Cs2GeCl5I (space group I4mm, no. 107); PET-OMat-S (machine-learned potential); bulk modulus K: 8 GPa
AuCu2Zn (space group Pmmm, no. 47); PET-OMat-S (machine-learned potential); bulk modulus K: 126 GPa
CuZnGaS3 (space group Cm); hybrid DFT (HSE06); bulk modulus K: 76 GPa
TiIr2Ga (space group I4/mmm); hybrid DFT (HSE06); bulk modulus K: 261 GPa
Fr3CsH4O4 (space group P1, no. 1); hybrid DFT (HSE06); bulk modulus K: 9 GPa
Cs2ZnSnTe2Se2 (space group C2, no. 5); hybrid DFT (HSE06); bulk modulus K: 16 GPa
IrSn2Pb2 (space group Pnc2, no. 30); PET-MAD-S 1.6 (machine-learned potential); bulk modulus K: 49 GPa
InAl2P2As (space group Imm2, no. 44); PET-OMAD-S (machine-learned potential); bulk modulus K: 72 GPa
IrWO5 (space group Amm2, no. 38); PET-MAD-S 1.6 (machine-learned potential); bulk modulus K: 209 GPa
Rb2TiBrCl5 (space group I4mm, no. 107); DFT (PBEsol); bulk modulus K: 14 GPa
Mg4La5Al (space group P4/mmm, no. 123); PET-OMat-S (machine-learned potential); bulk modulus K: 35 GPa
Rb2KTa2NbO9 (space group P3m1, no. 156); DFT (r2SCAN); bulk modulus K: 129 GPa